## ordered GaSb₀.₅P₀.₅ (112) surface (space group P4̄m2, no. 115)
the study of adsorption in HSE06+D4 (starting from r2SCAN's structures) results
HSE06+D4 adsorption energy of hydrogen: 0.24 eV

## Cs₂TiO(P₂O₇) (space group Pnma, no. 62), (100)-oriented surface
the study of adsorption in HSE06+D4 (starting from r2SCAN's structures) results
HSE06+D4 adsorption energy of hydrogen: 0.26 eV

## Cs₅GeAs₃ (001) surface (space group Pnma, no. 62)
the study of adsorption in HSE06+D4 (starting from r2SCAN's structures) results
remark: at this coverage
HSE06+D4 adsorption energy of hydrogen: 0.35 eV
E_ads(H) − E_ads(S) (HSE06+D4): 1.87 eV

## ZrZnGe₂ (111) surface (space group P4/mmm, no. 123)
the study of adsorption in HSE06+D4 (starting from r2SCAN's structures) results
HSE06+D4 adsorption energy of hydrogen: 0.162 eV

## ZrNiSi₂ (131) surface (space group Cmcm, no. 63)
the study of adsorption in HSE06+D4 (starting from r2SCAN's structures) results
HSE06+D4 adsorption energy of hydrogen: -0.34 eV

## ZrTi₂Ga₄ (101) surface (space group I4/mmm, no. 139)
the study of adsorption in HSE06+D4 (starting from r2SCAN's structures) results
HSE06+D4 adsorption energy of hydrogen: -0.65 eV
HSE06+D4 adsorption energy of nitrogen: -1.33 eV
E_ads(H) − E_ads(N) (HSE06+D4): 0.68 eV

## Zr₃GeAs₅ (001) surface (space group Pm, no. 6)
the study of adsorption in HSE06+D4 (starting from r2SCAN's structures) results
HSE06+D4 adsorption energy of hydrogen: -0.26 eV
HSE06+D4 adsorption energy of sulfur: -1.71 eV
E_ads(H) − E_ads(S) (HSE06+D4): 1.45 eV

## Ga₂GeTe (110) surface (space group I4̄2d, no. 122)
the study of adsorption in HSE06+D4 (starting from r2SCAN's structures) results
HSE06+D4 adsorption energy of hydrogen: 0.12 eV